Calculated properties

A Si atom (in C2H7NSi; bonded to H and N, and to 2 O of the surface) of the adsorbed product of the step O-H* + O-SiH(NMe2)2* → (O)2SiH(NMe2)* + HNMe2 (earlier: SiH(NMe2)3 binds at O-H and loses NMe2 as HNMe2) on amorphous SiO2 surface with OH at an areal density of 4.1 nm⁻² (surface concentration Γ = 0.69 nm⁻²) was studied in r²SCAN on r²SCAN+rVV10 geometries (remark: one small patch, and a learned potential made the glass; the surface is metastable, as it has a lower form; the product may have lower forms), where its Bader effective charge of silicon in the ground state equals 3.06 e, its Bader charge of Si with the core hole (hole charge included) equals 2.96 e and its Bader electron gain ΔN of the adsorbate in response to core ionization (overestimates the transferred charge) equals 0.37.